First-principles data

compound; theory; first product's Hirshfeld charge on titanium [e]; H–Cl internuclear separation for the new bond in the second-listed product [Å]; second-product Mayer bond order for the newly created H–Cl bond
gas-phase abstraction Ti(N(CH3)2)2Cl2 + H → Ti(N(CH3)2)2Cl + HCl; ωB97X-D3(BJ); 0.46; 1.28; 0.99